Computed values

1. corundum (aluminum oxide), Cu_i–C_O pair, charge 0, spin 1/2, about C1 symmetry, nucleus: Cu with 1 C at 1.91 Å, 5 O at 2.04 to 2.10 Å and 2 Al at 2.21 to 2.23 Å, part of the defect and with the most spin: r²SCAN on HSE06 geometries (remark: not checked against measurements) nuclear quadrupole coupling constant e²qQ/h of ⁶³Cu -34.1 MHz
2. c-silicon, Cu_i–Sn_Si pair, charge 0, spin 1/2, about C2v symmetry, nucleus: Cu with 9 Si at 2.44 to 2.79 Å and 1 Sn at 2.77 Å, part of the defect and with the most spin: PBEsol on HSE06 geometries (remark: not checked against measurements; probably depends on the cell's size) nuclear quadrupole coupling constant e²qQ/h of ⁶³Cu 3.62 MHz
3. alpha-quartz silica (#154), Cu_i–Zr_Si pair, charge 0, spin 1/2, about C1 symmetry, nucleus: Cu with 3 O at 2.13 to 2.44 Å and 1 Zr at 2.61 Å, part of the defect and with the most spin: DD-PBE0 on HSE06 geometries (remark: not checked against measurements; this charge is never the stable one) nuclear quadrupole coupling constant e²qQ/h of ⁶³Cu 22.9 MHz
4. baddeleyite-type hafnia, Cu_i–Sn_Hf pair, charge +2, spin 1/2, about C1 symmetry, nucleus: Cu with 4 O at 1.90 to 1.93 Å, 1 Sn at 2.53 Å and 1 Hf at 2.56 Å, part of the defect and with the most spin: DD-PBE0 on HSE06 geometries (remark: not checked against measurements) nuclear quadrupole coupling constant e²qQ/h of ⁶³Cu 20.6 MHz